Calculated properties

B3AsP2 (Cmc21, #36); r²SCAN+rVV10; volume 12.2 Å³ per atom
(110) PtZn3 surface (Cm, #8); r2SCAN; surface energy 1.35 J/m²
WB6O12 (R-3, #148); HSE06; calculated least direct gap 5.14 eV; calculated band gap with spin-orbit coupling 4.87 eV
Ba4Sb2Te (Pbam, #55), neutral vacant tellurium site; r²SCAN+rVV10; change of the net moment by a vacancy 0.00 μB
CdAlSbS (R3m, #160); HSE06+D3; calculated least direct gap 1.10 eV; calculated band gap with spin-orbit coupling 0.89 eV; density 4.65 g/cm³; energy above competing phases 63 meV/atom
Ca2As2O7 (C2/c, #15); r2SCAN; net moment 0.00 μB per atom
Ba8Bi8AtCl39 (P1, #1); HSEsol; volume 31.3 Å³ per atom
CsTeOF5 (P1, #1); derived from HSE06, and from the study of self-trapping (r²SCAN, with the carrier's self-interaction removed), with any spin-orbit correction; calculated band gap, with any spin-orbit shift, less the depth of the self-trapped hole's level 1.95 eV
(11-20) AgAl3 surface (P63/mmc, #194); r²SCAN+rVV10; work function 4.34 eV
Li2Mg27Zn8Hf2O40 (P1); HSE06; calculated least direct gap 4.55 eV; calculated band gap with spin-orbit coupling 4.36 eV
Tl5Cu4Sc10S20 (P2/m, #10); r²SCAN+rVV10; energy of formation -1.57 eV per atom
(10-1) Y5GaTe4 surface (C2/c, #15); r2SCAN (remark: on (10−1), with the saddle 0.12 eV below the gas); barrier to splitting gaseous NH3 in r2SCAN 0.00 eV
CaLaLuO2F4 (P3m1); r2SCAN; net moment 0.00 μB per atom
Sr3Sn2O7 (Cmcm); HSE06; calculated band gap 4.09 eV
K2PbCdSe4 (I-42m, #121); r²SCAN+rVV10; shear modulus 15 GPa; Young's modulus 38 GPa
SrLa8Zr7N16 (P-1, #2), temperature: 1300, phases: crystal; r2SCAN; volume of the crystal at 1300 K, by ab initio dynamics 15.74 Å³ per atom